First-principles data

ordered CdSe0.2S0.8 (R3m), Cu replacing Cd; r²SCAN+rVV10, against HSE06's band edges; defect's donor level, below the conduction-band bottom: 1.52 eV; defect's acceptor level, above the valence-band top: 0.94 eV; defect's deepest level, from the nearer band edge: 0.77 eV
F24 Mn15 O4 Zn1 (Cm); r²SCAN+U (remark: the magnetic order is undecided); magnetic moment: 0.11 μB per atom